monoclinic YScIn$_{2}$N$_{4}$ (P2/m) by DFT-PBEsol -> θ$_{D}$ from elastic constants 536.5 K
NbHfS4 (P-6m2) by HSE06+D3(BJ) -> mean density of states in a window of roughly ±0.2 eV centred on E$_{F}$ 0.426 states/eV per atom